MoNbTa4 (Amm2) | DFT (r2SCAN) | mean bond length at the Ta site for 8-fold coordination 2.846 angstrom
MoNb4Ta (Cmmm) | DFT (r2SCAN) | mean bond length at the Ta site for 8-fold coordination 2.842 angstrom
BiNb3Ta2 (Amm2) | DFT (r2SCAN) | mean bond length at the Ta site for 8-fold coordination 2.913 angstrom